Computed values

ordered Na₀.₇₅Li₀.₂₅C in Pmm2, No. 25; PBE; average bond length from Na to its 7 closest atoms 2.681 Å